Calculated properties

Q: What does DFT (r2SCAN) give for Cu4ZrS4 (I-42m, tetragonal) (+0.8% biaxial strain in the (110) plane)?
A: The strain along the (110) plane normal is -0.603 %.